| Formula | Symmetry | System | Method | Remark | Result |
|---|---|---|---|---|---|
| SiO2 on the polar faces of 4H-SiC (model 2) | - | O atom (bonded to 2 Si at 1.63 to 1.64 Å with an angle of 125°; 3.1 Å from the defect's centre; 2.6 Å into the amorphous SiO2 from the interface at the Si face (0001) of 4H-SiC) at a Si dangling bond (backed by three C) with added F (charge 0; 0.1 Å into the 4H-SiC from the interface at the Si face (0001) of 4H-SiC) in a stack | HSE06 ΔSCF | atoms' shifts narrowly missed their lab check; one small model of the interface | O 1s chemical shift from the average binding energy in the bulk-like region of the amorphous SiO<sub>2</sub> in the absence of the defect -0.62 eV |
| InGaZnO4 | P2/m | Hf on In's site next to Zn on Ga's site, Ga and Zn ordered in rows, charge 0, on the In site with 6 O at 2.17 to 2.23 Å, atom: O with 3 Zn at 1.96 to 2.00 Å and 1 Hf at 2.22 Å, 2.0 Å from the defect | HSE06 ΔSCF on r2SCAN geometries | such values missed their lab check | O 1s binding energy shift with respect to the corresponding site in the pristine bulk -0.47 eV; O 1s binding energy minus its site-averaged value in the defect-free lattice -0.41 eV |
| amorphous In-Ga-Zn oxide (In:Ga:Zn = 4:2:3) | - | O atom (neighbours Zn at 2.09 Å (which has 3 O), In at 2.12 Å (5 O), In at 2.15 Å (6 O), In at 2.20 Å (6 O); 2.58 Å from the defect) at an O vacancy holding one H (charge +1; as H on metal; the missing O was bonded to 1 In, 1 Ga and 2 Zn; nearest metals Zn at 1.8 Å, Zn at 2.1 Å, In at 2.5 Å, Ga at 2.9 Å and Zn at 3.4 Å) | r2SCAN ΔSCF | not checked against measurements; a learned potential made the glass; without the cell's charged background, about 0.2 eV higher per unit of positive charge | O 1s XPS binding energy shift vs. the mean over O atoms in the defect-free film 0.12 eV |
| low-cristobalite SiO<sub>2</sub> (101) facet terminated by single silanols at 4.9/nm² | - | O atom (in C6H20HfN3O3Sn; bonded to H, Sn and Hf) of the adsorbed product of the step Sn-O-H* + Hf(NMe2)4 → Sn-O-Hf(NMe2)3* + HNMe2 (earlier: SnCl4 binds at O-H and loses Cl as HCl, then H2O replaces the grafted group's Cl with OH, releasing HCl (three times)), coverage 0.61 per nm² | HSE06 ΔSCF on r2SCAN+rVV10 geometries | not checked against measurements; the product may have lower forms | O 1s binding energy shift relative to O bonded to 2 H in gas-phase H<sub>2</sub>O -2.18 eV |